Simulation summary

When a (010)-oriented surface of LiC2HO2 (P-1, No. 2) (4.7 Å slab) is calculated with r²SCAN+rVV10, the valence band maximum below the vacuum level is 6.49 eV.